DFT results

compound & symmetry & system & theory & result \\
\hline
LiTaRuSi & F-43m & - & HSE06 hybrid DFT & computed lowest direct band-gap energy E$_{dir}$ 2.288 eV; hole conductivity effective mass (directional harmonic mean) 0.543 m0 \\
MgCdS2 & P3m1 & -1% biaxial strain in the (10-10) plane & GLLB-SC & computed lowest direct band-gap energy E$_{dir}$ 3.609 eV \\
In$_4$PAsSb$_2$ & Aem2 & at 1.5 GPa & HSE06 hybrid DFT & computed lowest direct band-gap energy E$_{dir}$ 0.488 eV \\
LiNbO$_2$ & P6$_3$/mmc & -3% uniaxial strain along [1-100] & B3PW91 & computed lowest direct band-gap energy E$_{dir}$ 2.653 eV \\